Computed values

amorphous As42Sb6Se52 (at.%) by r2SCAN+rVV10 (remark: a learned potential made the glass; this method failed its lab check; its conductivities tend to be low) => κAF at 600 K 0.153 W/(m K)
amorphous HfO2–TiO2 (73 mol% HfO2, 27 mol% TiO2) by r2SCAN+rVV10 (remark: a learned potential made the glass) => dielectric constant (electronic part) 4.78, static dielectric constant κ 22.0
amorphous HfO2–SrO (79 mol% HfO2, 21 mol% SrO) by r2SCAN+rVV10 (remark: a learned potential made the glass) => mass density 8.382 g/cm3, elastic modulus (E) 117.502 GPa, cation coordination number (mean) 6.521, mean nearest-neighbour bond distance 2.219 angstrom, per-atom formation energy -3.666 eV/atom
amorphous Ge36Te64 by r2SCAN+rVV10 (remark: a learned potential made the glass) => harmonic phonon specific heat at 100 K 0.183 J/(g K), harmonic phonon specific heat at 150 K 0.206 J/(g K), harmonic phonon specific heat at 200 K 0.216 J/(g K), harmonic phonon specific heat at 250 K 0.221 J/(g K), harmonic phonon specific heat at 300 K 0.224 J/(g K), harmonic phonon specific heat at 400 K 0.227 J/(g K)
amorphous Ga28Ge28Se44 (at.%) by r2SCAN+rVV10 (remark: a learned potential made the glass) => Born effective charge averaged over Ga atoms 2.39 e, Born effective charge averaged over Ge atoms 0.94 e, Born effective charge averaged over Se atoms -2.09 e
amorphous SiO2–K2O (93 mol% SiO2, 7 mol% K2O) by r2SCAN+rVV10 (remark: a learned potential made the glass) => harmonic phonon specific heat at 100 K 0.289 J/(g K), harmonic phonon specific heat at 150 K 0.431 J/(g K), harmonic phonon specific heat at 200 K 0.550 J/(g K), harmonic phonon specific heat at 250 K 0.649 J/(g K), harmonic phonon specific heat at 300 K 0.732 J/(g K), harmonic phonon specific heat at 400 K 0.860 J/(g K)
amorphous In11Te89 (at.%) by r2SCAN with HSE06's shift (remark: a learned potential made the glass) => real part of the refractive index at 1550 nm 4.635
amorphous Ge12Sb19Te28Se41 (at.%) by r2SCAN+rVV10 (remark: a learned potential made the glass; this method failed its lab check; its conductivities tend to be low) => kAF (T = 300 K) 0.132 W/(m K), thermal diffusivity a (T = 300 K) 0.108 mm²/s
amorphous HfSiO4, Cd on Si's site by HSE06 (remark: this method missed its lab check; a learned potential made the glass) => 1σ site-to-site variation in the vertical trap level above EV, charge state change -1 to -2 0.56 eV, 1σ site-to-site variation in the vertical trap level above EV, charge state change -2 to -1 0.38 eV
amorphous C31H19N27Si23 (ρ = 2.807 g/cm³) by r2SCAN+rVV10 (remark: a learned potential made the glass) => elastic modulus (E) 249.637 GPa, mean coordination number (MCN) 3.474, mean nearest-neighbour bond distance 1.675 angstrom, per-atom formation energy -0.339 eV/atom, hydrostatic stress (compression positive) 7.984 GPa
amorphous Zr53Ta40Lu7 oxide by r2SCAN+rVV10 (remark: a learned potential made the glass; this method failed its lab check; its conductivities tend to be low) => κAF at 100 K 0.409 W/(m K), κAF at 150 K 0.569 W/(m K), κAF at 200 K 0.686 W/(m K), κAF at 250 K 0.772 W/(m K), κAF at 400 K 0.912 W/(m K), κAF at 500 K 0.956 W/(m K)
amorphous SnO2–Ga2O3–In2O3–ZnO (66.3 mol% SnO2, 14.1 mol% Ga2O3, 8.6 mol% In2O3, 11 mol% ZnO) by r2SCAN+rVV10 (remark: a learned potential made the glass) => Born effective charge averaged over Ga atoms 3.12 e, Born effective charge averaged over In atoms 3.35 e, Born effective charge averaged over O atoms -2.08 e, Born effective charge averaged over Sn atoms 4.05 e, Born effective charge averaged over Zn atoms 2.23 e